DFT results

r²SCAN+SOC predicts that triclinic tin monosulfide (space group P-1) has a VB spin splitting of 0.00 meV, a linear-in-k valence-band spin-splitting parameter of 0.00 eV Å, a conduction-band spin splitting Δc of 0.00 meV and a conduction-band spin-splitting coefficient α of 0.00 eV Å.